Simulation summary

HfZrO4 [P21], C at the O position, chemically ordered alloy, host site 2a with 2 Zr/2 Hf/4 O coordination, d_avg = 2.38 Å, in the growth limit that most favors the defect, μ_C = 0 eV and μ_O = -4.62 eV vs. the elements by r2SCAN with HSE06 band edges (remark: an unsure finite-size correction; not checked against measurements) → formation energy at the VBM for charge state +6 -11.18 eV, formation energy at the VBM for charge state +5 -8.35 eV
amorphous In-Ga-Zn oxide (In:Ga:Zn = 1:4:1), O atom (neighbours Ga at 1.93 Å (which has 5 O), Ga at 1.97 Å (4 O), Ga at 1.97 Å (5 O), Zn at 2.09 Å (4 O); 3.61 Å from the defect) at an O vacancy holding one H (charge 0; as H on metal; the missing O was bonded to 1 In, 2 Ga and 1 Zn; nearest metals Ga at 1.8 Å, Zn at 2.1 Å, In at 2.3 Å, Ga at 2.5 Å and Ga at 3.5 Å) by LAK on r2SCAN geometries (remark: a learned potential made the glass; it may ionize in a larger cell; this form is never the stable one in HSE06) → Ns↑ − Ns↓ in the atom's PAW sphere 0.010 electrons, p-orbital spin population in the atom's PAW sphere 0.047 electrons
wurtzite AlN with 16.7% Zn and 16.7% Zr on the cation sublattice, (0001) growth plane, +1% biaxial strain, one quasi-random Al32Zn8Zr8N48 simulation cell, free of domain walls by r2SCAN+rVV10 (remark: this method missed its lab check) → substrate-clamped piezoelectric constant d33,f in the out-of-plane direction 9.74 pm/V
amorphous In-Ga-Zn oxide (In:Ga:Zn = 1:3:6), O atom (bonded to 1 Ga and 3 Zn; 3.03 Å from the defect) at interstitial H (charge -1; as a hydroxyl; nearest metals Zn at 2.4 Å, Zn at 2.4 Å, In at 2.6 Å, Zn at 2.7 Å and Zn at 2.7 Å) by LAK on r2SCAN geometries (remark: such values missed their lab check; a learned potential made the glass; metals trap two of the electrons, and in HSE06 such forms are almost never as stable as charge +1) → ¹⁷O NMR quadrupolar coupling parameter C_Q 2.45 MHz
gaseous tBuNHNH2, name: tert-butylhydrazine by B2GP-PLYP-D3(BJ)//ωB97X-D3(BJ) → VIE 8.92 eV, adiabatic ionization potential 7.15 eV
low-density a-InGaZnO4 model with ρ = 4.75 g·cm⁻³, In atom (with a share of the trapped electrons; neighbours O at 2.17, 2.30 and 2.51 Å; nearest metal Zn at 3.14 Å; 3.22 Å from the defect) at an O vacancy holding one H (charge -1; as H on metal; the missing O was bonded to 2 In, 1 Ga and 1 Zn; nearest metals Zn at 2.1 Å, Ga at 2.2 Å, In at 2.6 Å, Ga at 3.2 Å and In at 3.2 Å) by DFT-r2SCAN (remark: such values missed their lab check, which had only other elements; a learned potential made the glass; it may ionize in a larger cell; metals trap two of the electrons, and in HSE06 such forms are almost never as stable as charge +1; includes a lasting rearrangement of the glass) → C_Q(¹¹⁵In) -265 MHz, ηQ 0.64
wurtzite BeO, vacancy–vacancy complex (Va(O)–Va(O)), charge 0, atom: O with 4 Be at 1.64 to 1.66 Å, 2.7 Å from the defect by PBEsol ΔSCF on r2SCAN geometries (remark: such values missed their lab check) → ΔBE(O 1s) vs. defect-free bulk -0.13 eV
pristine Cu(111) surface, reaction MoCl4* → MoCl3* + Cl* (further dissociation; following MoCl5 → MoCl4* + Cl*; the grafted Mo is bonded to three Cu of the surface), cell cross-section 0.88 nm² parallel to the surface by transition-state theory on RPBE//r2SCAN+rVV10 (remark: not checked against measurements; a lower path may exist; the saddle may be that of another motion) → log k (base 10, s⁻¹), 100 °C 7.8, log k (base 10, s⁻¹), 200 °C 8.9, log k (base 10, s⁻¹), 300 °C 9.6, log k (base 10, s⁻¹), 400 °C 10.1
In-Ga-Zn oxide (amorphous, 1:1:2 metal atomic ratio), O vacancy holding one H (charge 0; as H on metal; the missing O was bonded to 1 In, 1 Ga and 2 Zn; nearest metals Ga at 1.8 Å, Zn at 2.3 Å, In at 2.5 Å, Zn at 2.5 Å and Ga at 3.4 Å) by DFT-r2SCAN (remark: not checked against measurements; a learned potential made the glass; this form is never the stable one in HSE06) → standard deviation of the full EPR spectrum due to In, Ga and H hyperfine splittings 552.9 mT, standard deviation σ of the entire In, Ga and H hyperfine pattern in ESR after removing the nucleus with the largest contribution 14.8 mT, spin participation ratio (as a fraction of a cell of about 160 atoms) 0.039
amorphous hydrogenated silicon carbide (a-SiC:H) containing 42 at.% hydrogen (Si40C44H60 model), reaction Si-H + HF → Si-F + H2 of one molecule with one Si-H bond, for a single 1.49 Å bond chosen for its low-energy transition state, bond lengths at the attacked atom Si–H 1.49 Å and Si–C 1.86, 1.90 and 1.92 Å, departing H bound to 1 Si by transition-state theory on r2SCAN+rVV10 (remark: not checked against measurements; the glass is a bond-switching model; may be several orders of magnitude too high; no tunnelling or back reaction) → log10 of the rate constant in s⁻¹ from the pre-reaction complex at 25 °C -6.6, log10 of the reaction rate per bond in s⁻¹ at 25 °C, in equilibrium with the gas at 1 bar -6.8
wurtzite AlN with 8.33% Ca and 8.33% Hf on the cation sublattice, (0001) growth plane, +3% biaxial strain, one quasi-random Al40Ca4Hf4N48 simulation cell, free of domain walls by DFT-PBEsol (remark: the same calculation in r2SCAN+rVV10 missed its lab check) → substrate-clamped piezoelectric constant d33,f in the out-of-plane direction 14.20 pm/V
amorphous In-Ga oxide (In:Ga = 3:1), O atom (neighbours Ga at 1.83 Å (which has 4 O), In at 2.12 Å (5 O), In at 2.14 Å (6 O); 3.62 Å from the defect) at an O vacancy (charge 0; the missing O was bonded to 2 In and 1 Ga; nearest metals Ga at 1.6 Å, In at 2.0 Å, In at 2.6 Å, In at 2.9 Å and In at 3.7 Å), 1 eV broadening, energy scale calibrated to ZnO's measured peak by r2SCAN with a full core hole (remark: such values missed their lab check; a learned potential made the glass) → O K-edge absorption threshold (taken at a cross-section of 0.25 Mb) 531.93 eV, E_centroid (O K-edge XAS, 528–548 eV) 538.32 eV, location of the 1st of 2 maxima in the O K-edge absorption cross-section 534.0 eV, O K-edge NEXAFS peak energy (2nd peak out of 2) 536.6 eV